Computed values

Within PBEsol on HSE06 geometries, a Si dangling bond (backed by three Si, a centre of the Pb family) (charge +1; 1.1 Å into the Si from the interface; nearest its centre are Si at 0.0 Å, Si at 2.3 Å and Si at 2.3 Å) in a stack of (110) silicon with a nitrided SiO2 dielectric (remark: atoms' shifts narrowly missed their lab check; one small model of the interface) is found to have a defect-induced initial-state Si 2p core-level shift for one atom 0.0 Å from the defect center of 1.18 eV, a defect-induced Si 2p core-level binding energy shift (initial-state approximation, single atom at 2.3 Å from the defect centre, lower-valued of 2 groups there) of 0.50 eV, a defect-induced ΔE_B(Si 2p) (initial state, averaged over 2 atoms 2.3 Å from the defect center, higher of 2 distinct values there) of 0.57 eV, a defect-induced initial-state O 1s core-level shift for one atom 3.1 Å from the defect center of 0.44 eV, a defect-induced initial-state O 1s core-level shift for one atom 3.4 Å from the defect center of 0.44 eV and a defect-induced initial-state Si 2p core-level shift for one atom 3.4 Å from the defect center of 0.46 eV.
Within PBEsol on HSE06 geometries, interstitial H (charge -1; 2.3 Å into the amorphous SiO2 from the SiO2/HfO2 interface nearest the channel's lower face; nearest its centre are H at 0.0 Å, H at 0.7 Å and O at 2.6 Å) in a stack of film of HfO2 on SiO2-covered Si(110) (remark: atoms' shifts narrowly missed their lab check; one small model of the interface; a bond of the stack has broken) is found to have a defect-induced initial-state Si 2p core-level shift for one atom 3.9 Å from the defect center of -0.46 eV.